Simulation summary

1. Nb6I13F (C2221): hybrid DFT (HSE06) calculated minimum direct band gap 0.97 eV, calculated Eg (with SOC) 0.97 eV
2. InP4O11 (P-1, no. 2): r2SCAN+rVV10 magnetic moment 0.00 Bohr magnetons per atom